Simulation summary

The (11-20) surface of Cd3ZnTe4 (P63mc) was studied in r²SCAN+rVV10, where its surface energy γ equals 0.35 J m⁻².

The (10-13) surface of Ba3Cu4P2 (P-3m1) was studied in r²SCAN+rVV10, where its surface energy γ equals 0.75 J m⁻².

Within DFT-r2SCAN, the (021) surface of NiPd3Si4 (Pmc21) (no spin) is found to have a surface energy γ of 1.49 J m⁻².

Within DFT-r2SCAN, the (110) surface of Ca2CuO3 (Immm) is found to have a surface energy γ of 1.03 J m⁻².

Within r²SCAN+rVV10, the (0001) surface of CsTaWN4 (R-3m) is found to have a surface energy γ of 0.19 J m⁻².

Within DFT-r2SCAN, the (11-1) surface of ScAl7O12 (Pc) is found to have a surface energy γ of 1.92 J m⁻².

The (210) surface of cubic perovskite BaNbO3 (Pm-3m) was studied in DFT-r2SCAN, where its surface energy γ equals 1.46 J m⁻².

Within DFT-r2SCAN, the (10-13) surface of YCuSb (P-6m2) is found to have a surface energy γ of 1.18 J m⁻².

The (110) surface of CdZnIn4Se4S4 (F-43m) was studied in DFT-r2SCAN (remark: may be polar), where its surface energy γ equals 0.51 J m⁻².

Within DFT-r2SCAN, the (001) surface of ZrCo2Al5 (I4/mmm) is found to have a surface energy γ of 1.77 J m⁻².

Within r²SCAN+rVV10, the (101) surface of defect chalcopyrite CdIn2Te4 (I-4) is found to have a surface energy γ of 0.46 J m⁻².

Within r²SCAN+D4, the (0001) surface of Au5Bi2Sb4 (P-3m1) is found to have a surface energy γ of 0.42 J m⁻².

Within DFT-r2SCAN, the (010) surface of Li2W2O7 (P-1) is found to have a surface energy γ of 0.40 J m⁻².

Within DFT-r2SCAN, the (310) surface of Ti2GeN4 (Fd-3m) is found to have a surface energy γ of 1.75 J m⁻².

Within DFT-r2SCAN, the (01-12) surface of Sr2CdS3 (P-3m1) is found to have a surface energy γ of 0.40 J m⁻².

Within DFT-r2SCAN, the (101) surface of Si5O2N2 (P21) is found to have a surface energy γ of 1.36 J m⁻².